## Sn₂Pt₂Se₅S₃, isolated sheet
HSE06 results
remark: doubtful: it includes the strain energy of another functional's geometry
enthalpy of mixing from the two-dimensional end members SnPtS₄ and SnPtSe₄ of the same structure type: 19.18 meV/atom